DFT results

AgGd₂Ge₂ (P4/mbm, No. 127)
functional: PBE
magnetic moment: 2.87 μB per atom

manganese (Mn) (Fmmm, No. 69)
functional: PBEsol
magnetic moment: 0.00 μB per atom

CsRb2CoF6 (P-1)
functional: r²SCAN
magnetic moment: 0.40 μB per atom

WHfV₂O₈ (Cmmm, No. 65), in the ferromagnetic phase
functional: LDA
magnetic moment: 0.28 μB per atom

Sr2TiRuO6 (I4/m), on the lattice of Sr2ZrRuO6
functional: PBE
magnetic moment: 0.20 μB per atom

NaCoMn₂O₆ (C2/m, No. 12)
functional: PBE+U
magnetic moment: 0.60 μB per atom

CdMnS2 (Cm), on the lattice of CdZnS2
functional: PBEsol
magnetic moment: 1.25 μB per atom

Hf₂ZrV₂O₁₀ (R3m, No. 160)
functional: PBEsol
remark: doubtful: two programs disagree under PBEsol
magnetic moment: 0.13 μB per atom